Calculated properties

Crystal, Space group, Case, Theory, Work function [eV]
La3Ag2Zn intermetallic, -, "(110) film, ~11 Å thick ({110} of the parent cubic lattice)", HSE, 2.8
Rh2Zn, I4/mmm, "(001) surface, 21.9 Å film", r2SCAN+rVV10, 5.2
cubic YScAgCu intermetallic, F-43m, "(110) face, slab thickness = 4.8 Å", HSE12, 3.4
Ti2Pt intermetallic, -, "(100) film, approximately 8 Å thick, with Rh on the outermost Pt sites", HSE, 3.5